Calculations on PbSnTe2 (R-3m, No. 166) with r2SCAN yield a bulk modulus of 43 GPa.
With HSE06, we obtain for K2AuBi (Cmcm) a computed least direct gap of 1.55 eV and a density of 5.54 g/cm³.
With r2SCAN+U+rVV10, we obtain for K2NiBrCl4 (P4/mmm, No. 123) a density of 2.66 g/cm³ and an energy above competing phases of 154 meV/atom.
Calculations on BePdBr4 (C2/c, No. 15) with HSE06+D3 yield a computed least direct gap of 2.53 eV and a density of 4.72 g/cm³.
Calculations on HgBr2 (C2/m, No. 12) with r2SCAN+rVV10 yield a net moment of 0.0 μB/atom.
With r2SCAN+rVV10, we obtain for Li2IBr (R-3m, No. 166) a net moment of 0.0 μB/atom.
Calculations on YNi6Sn6 (P6/mmm) with r2SCAN yield an energy of formation of -0.3 eV/atom.
With r2SCAN, we obtain for CoMnO3(OH) (Pm, No. 6) an energy of formation of -1.5 eV/atom.